Calculated properties

compound	symmetry	method	remark	result
Na2CuAs	Cmcm	HSE06 + spin-orbit coupling	-	undoped conductivity over relaxation time (600 K) 2e-05 ×10¹⁸ per Ω m s; undoped conductivity over relaxation time (900 K) 0.0028 ×10¹⁸ per Ω m s
Ba6TeSe2S3	C2/m	r2SCAN + spin-orbit coupling	-	undoped conductivity over relaxation time (best conducting, 900 K) 5.6e-05 ×10¹⁸ per Ω m s; undoped conductivity over relaxation time (second, 900 K) 4.3e-05 ×10¹⁸ per Ω m s; undoped conductivity over relaxation time (third, 900 K) 3.4e-05 ×10¹⁸ per Ω m s
Ba2SrBi2	Cmc21	r2SCAN + spin-orbit coupling	The undoped crystal's own electrons and holes change the coefficient by 10 μV/K or more up to 10¹⁹ per cm³ at 900 K, and the second set's often at heavier doping and lower temperature too. Those values hang on the gap, and on giving electrons and holes the same relaxation time. r2SCAN usually makes a gap too narrow. HSE06 gives these bands a gap of 0.88 eV	undoped conductivity over relaxation time (600 K) 0.0024 ×10¹⁸ per Ω m s; undoped conductivity over relaxation time (900 K) 0.050 ×10¹⁸ per Ω m s
SrGa2As2	P2/m	r2SCAN + spin-orbit coupling	The undoped crystal's own electrons and holes change the coefficient by 10 μV/K or more up to 10¹⁹ per cm³ at 900 K, and the second set's often at heavier doping and lower temperature too. Those values hang on the gap, and on giving electrons and holes the same relaxation time. r2SCAN usually makes a gap too narrow. HSE06 gives these bands a gap of 0.83 eV	undoped conductivity over relaxation time (300 K) 1.2e-05 ×10¹⁸ per Ω m s; undoped conductivity over relaxation time (600 K) 0.0098 ×10¹⁸ per Ω m s; undoped conductivity over relaxation time (900 K) 0.12 ×10¹⁸ per Ω m s